With HSE, we obtain for ordered TaAl1.5In0.5 [Fmmm, #69] a calculated energy band gap of 0.0 eV. Calculations on Al2SnO5 [Cmcm] with rigid-ion Morse (force field) yield a lowest zone-center optical phonon frequency (negative if imaginary) of 92.59 cm^-1. Calculations on PbSnSSe [Pmm2, #25] with r²SCAN yield an atomic volume of 28 Å³/atom. Calculations on C54-TiSi2 (+1.2% uniaxial deformation along [100]) with HSEsol yield a calculated energy band gap of 0.0 eV. Measurements on unstrained TiSi2 (face-centred orthorhombic, Fddd) find a band gap of 0 eV (a metal, no gap).